At the r2SCAN level, monoclinic Cl4HgPb2 (space group No. 12) shows a first-shell ⟨d⟩ at the Cl site of 3.036 Å.